First-principles data

## Mg₂Pt₅Sb (Pbam)
LDA results
electronic density of states near the Fermi level (within about 0.4 eV): 0.367 states/eV per atom

## Co₆NiAgCu₄ (Cm)
r²SCAN results
electronic density of states near the Fermi level (within about 0.4 eV): 0.739 states/eV per atom
degree of spin polarisation around E_F: -62.54 %
G_VRH: 64.92 GPa
polycrystalline Young's modulus (Hill): 172.6 GPa
highest spin magnetic moment among all atomic sites: 1.995 Bohr magnetons
energy of mixing ΔE_mix (reference states: Co₃AgCu₂ and Co₃NiCu₂, both in space group Amm2): 15.50 meV/atom